Computed values

K<sub>Ga</sub> in corundum-type Ga<sub>2</sub>O<sub>3</sub> was studied in DFT-r2SCAN (remark: this charge state isn't settled), where its nearest-neighbour K–O distance, charge state -2 equals 2.23 Å and its K dopant offset from the lattice site at q = -2 equals 0.39 Å.